rev-vdW-DF2 run on the reaction HCO* → CO* + H* on Al/Ni-terminated NiAl(110) (remark: this method missed its lab check) finished: activation energy from the adsorbed reactant = 0.85 eV
harmonic transition-state theory on RPBE//rev-vdW-DF2 run on MoO₂Cl₂* → MoOCl₂* + O* on Mo(110) precovered with 10.7 O/nm², slab area 1.12 × 10⁻¹⁴ cm² per cell (remark: the layer rearranges into a higher form than its reference, and a lower one may exist; an adsorbed state may be short-lived; it may split as it lands; the layer has a lower arrangement that the search missed; the barrier may be far too high, as the path may not begin at the reactant's lowest pose; may be too fast, as any rise to the separated fragments isn't counted) finished: 200 °C forward rate constant, log10(k/s⁻¹) = 7.3, 300 °C forward rate constant, log10(k/s⁻¹) = 8.3, 400 °C forward rate constant, log10(k/s⁻¹) = 8.9
HSE06 ΔSCF on r2SCAN+rVV10 geometries run on β-Si₃N₄(0001) (6.0 NH₂/nm², 6.0 NH/nm²), N atom (in C2H9N2Si; bonded to 2 C and Si) of the adsorbed product of the step N-SiH(NMe2)2* + NH3 → N-SiH(NH2)(NMe2)* + HNMe2 (earlier: SiH(NMe2)3 binds at N-H and loses NMe2 as HNMe2), 0.67 nm⁻² coverage (remark: its lab check passed, but had no case like this; the product may have lower forms) finished: N 1s core-electron binding energy (CEBE) from the adsorbate-free substrate's vacuum level on a scale anchored to one measured line = 402.63 eV, binding energy offset of the nitrogen 1s photoemission peak from the substrate's own peak = 2.19 eV
RPBE on r2SCAN+rVV10 geometries run on a shorted capacitor of tetragonal (P4mm) PbTiO3 (001) between Ir-ended IrAl(001) electrodes, 16 cation planes thick, ending in TiO2 below and PbO above, CsCl-type IrAl strained to fit the film, abrupt single-domain model (remark: not checked against measurements; the electrode is strained by up to 8.3%) finished: up-polarity energy with respect to down polarity = -1.67 J m-2
r2SCAN on HSE06 geometries run on alpha-quartz SiO₂ (No. 154), pair made of a phosphorus dopant on a silicon site and fluorine in an interstitial position, charge +1, spin 1/2, about C1 symmetry, nucleus: O with 2 Si at 1.63 to 1.65 Å, 2.18 Å from the atom with the most spin (remark: HSE06, which gave the structure, may spread the hole too far) finished: ¹⁷O NQCC = -4.08 MHz, spin-up minus spin-down electron count in the atom's Voronoi cell = 0.209 electrons
r2SCAN meta-GGA run on rutile TiO₂, selenium dopant on an oxygen site finished: nearest-neighbour distance dNN of Se (neighbour: O), charge +6 = 1.72 angstrom, displacement of Se from the lattice site in charge state +6 = 1.55 angstrom, nearest-neighbour distance dNN of Se (neighbour: O), charge +4 = 1.74 angstrom, displacement of Se from the lattice site in charge state +4 = 1.49 angstrom, nearest-neighbour distance dNN of Se (neighbour: Ti), charge 0 = 2.38 angstrom, displacement of Se from the lattice site in charge state 0 = 0.54 angstrom
ωB97M-V//ωB97X-D3(BJ) run on Ga⁺ + Br + 2e⁻ channel of gas-phase GaBr electron ionization (remark: not checked against measurements) finished: thermochemical reaction threshold ΔE(0 K) = 9.99 eV
HSE06-D3(BJ)//r2SCAN+rVV10 run on H/Si₀.₅Ge₀.₅(100)-(2×1) at a coverage of one H on each dimer atom, etch step (*Ge)(*Si)Si(OH)2 + H2O(g) → (*Si)Si(OH)3 + *GeH (H2O breaking the Si-Ge back bond; once the site has reacted with 1 H2O), at the Si that starts bonded to O at 1.64, O at 1.65, Si at 2.36 and Ge at 2.40 Å, whose 2.40 Å bond breaks, 1.22 nm² cell (remark: r2SCAN+rVV10 missed its lab check on barriers; one random arrangement of the alloy) finished: forward barrier from the adsorbed state = 1.15 eV, TS energy relative to isolated reactants = 0.69 eV, Ea,rev = 1.22 eV
RPBE-D3//r2SCAN+rVV10 run on acetylacetone (enol) adsorbed on hydroxylated bixbyite In2O3(111), with 3.4 bridging OH per nm², molecularly adsorbed at 0.56 per nm² (remark: not checked against measurements; at best metastable, as a reacted form is lower in r2SCAN+rVV10; a bond of the surface opens) finished: E_slab+ads − E_slab − E_ads,free = -0.33 eV
HISS run on interstitial Cl in amorphous In-Ga-Zn-O with an In:Ga:Zn atomic ratio of 1:1:2, site that at charge -1 holds Cl as chloride bridging one Ga cation at 2.61 Å and two In cations at 2.62 and 2.70 Å, Fermi energy at the conduction band bottom, half of one Cl₂ molecule as reference (remark: a learned potential made the glass; not checked against measurements; one site in one model) finished: charged-state formation energy (q = -1) = -1.37 eV
HSE06 + transition-state theory with a kT/h prefactor run on vacant O site near the interface of the Hf₀.₅Zr₀.₅O₂/SiO₂ stack on the (001) face of Si, 1.1 Å into the amorphous Hf0.5Zr0.5O2 from interface 2, the first interface of SiO2 with Hf0.5Zr0.5O2, total charge +1, reaction: H in the O vacancy → the vacancy + H on a nearby anion (remark: one path at one site in one model; not checked against measurements) finished: log10(kf/s⁻¹) with zero-point energy correction at 125 °C = -25.9, log10(kf/s⁻¹) with zero-point energy correction at 400 °C = -9.8, log10 kr (s⁻¹, ZPE-corrected, T = 125 °C) = 7.7, log10 kr (s⁻¹, ZPE-corrected, T = 400 °C) = 10.0
HSE06 hybrid DFT run on near-interfacial H_i defect in an a-Hf₀.₅Zr₀.₅O₂/a-SiO₂ stack, 0.1 Å from interface 1 in a-Hf₀.₅Zr₀.₅O₂, bonded to 1 O for q = +1 and to 1 Hf for q = -1 (remark: one site in one model; this method missed its lab check) finished: isotropic H-1 hyperfine coupling constant of the atom with the largest spin density, charge state 0 = 1451.8 MHz
r2SCAN meta-GGA run on underdense amorphous InGaZnO₄ of density 4.75 g/cm³, O atom (bonded to 1 In, 1 Ga and 1 Zn; 3.53 Å from the defect) at interstitial H (charge -1; as a hydroxyl; nearest metals Zn at 2.6 Å, Zn at 2.6 Å, In at 2.7 Å, Ga at 2.8 Å and Ga at 3.1 Å) (remark: not checked against measurements; a learned potential made the glass; metals trap two of the electrons, and in HSE06 such forms are almost never as stable as charge +1; without the cell's charged background, about 0.2 eV higher per unit of positive charge; with the core hole its sign may differ) finished: O 1s binding energy shift in the initial-state approximation, relative to the O mean in the pristine film = -0.13 eV, initial-state chemical shift of the O 1s XPS binding energy from the same atom's defect-free value = 0.15 eV
r2SCAN + Boltzmann transport with a constant mean free path run on TiP₂ (No. 62), geometry optimized at the r²SCAN level, axis convention b < a < c (remark: this method missed its lab check; so anisotropic that a polycrystal's value can lie far from the mean) finished: Hall carrier concentration nH at 295 K (from the magnitude of the mean RH) = 0.508 ×10²² cm⁻³, μH/λ at 295 K (mean free path λ in nm) = 3.12 cm²/(V s)
r2SCAN+rVV10 run on clean Si(001)-2×1, band of the Si-H stretch of SiH bonded to three Si (one mode per cell) at the reacting site after the step SiH3CH3(g) → SiH2CH3* + H* (at neighbouring atoms of two dimers in one row (bare Si and bare Ge)), 2.4 nm² cell (remark: the product may have lower forms) finished: vibrational frequency in the harmonic approximation = 2144 cm-1, ν_anh (Morse estimate) = 2063 cm-1, harmonic freq. (deuterated, H → D) = 1542 cm-1
binary-encounter-Bethe (BEB) theory on Hartree-Fock orbitals with an ωB97M-V threshold run on gaseous Ge(OMe)3, name: trimethoxogermanium (remark: not checked against measurements) finished: total electron-impact ionization cross section at 10 eV = 0.158 Å², total electron-impact ionization cross section at 12 eV = 0.347 Å², total electron-impact ionization cross section at 15 eV = 1.43 Å², total electron-impact ionization cross section at 20 eV = 4.26 Å², total electron-impact ionization cross section at 30 eV = 9.28 Å², total electron-impact ionization cross section at 50 eV = 13.9 Å²